{"compound": "trigonal Al2TeO6", "space_group": "#162", "system": "biaxially strained by +1.5% in the (11-20) plane", "method": "DFT-PBEsol", "V/N [Å³/atom]": 10}
{"compound": "rhombohedral magnesium hafnium nitride MgHf2N", "space_group": "#160", "method": "WC", "remark": "doubtful: it includes the strain energy of another functional's geometry", "E − E(R-3m) [meV/atom]": 7.26}